Formula; Symmetry; Case; Functional; Remark; Anisotropic hyperfine constant b of ⁹³Nb (A∥ = a + 2b) [MHz]
cubic magnesium oxide (MgO); Fm3̄m, cubic; substitutional Nb impurity at the Mg site, charge +1, spin 1, about D4h symmetry, nucleus: Nb with 6 O at 2.11 to 2.18 Å, part of the defect and with the most spin; r2SCAN on HSE06 geometries; "transition-metal guests' couplings missed their lab check; the orbital term is left out, and may be large; in a test radical the isotropic part was over 25% off the all-electron value"; 44.5
wurtzite gallium nitride; -; substitutional Nb impurity at the Ga site, charge +1, spin 1/2, about C1 symmetry, nucleus: Nb with 4 N at 1.98 to 2.05 Å, part of the defect and with the most spin; HSE06; "transition-metal guests' couplings missed their lab check; the orbital term is left out, and may be large"; -91.8
monoclinic ZrO2; P21/c; Nb on Zr's site next to interstitial F, charge -1, spin 1/2, about C1 symmetry, nucleus: Nb with 7 O at 1.97 to 2.39 Å, part of the defect and with the most spin; HSE06; "transition-metal guests' couplings missed their lab check; the orbital term is left out, and may be large"; -98.9
m-hafnia; -; substitutional Nb impurity at the Hf site neighboring a substitutional S impurity at the O site, charge 0, spin 1/2, on the O site with 3 Hf at a mean 2.08 Å, about C1 symmetry, nucleus: Nb with 6 O at 2.09 to 2.23 Å and 1 S at 2.31 Å, part of the defect and with the most spin; PBEsol on HSE06 geometries; "transition-metal guests' couplings missed their lab check; the orbital term is left out, and may be large"; -77.6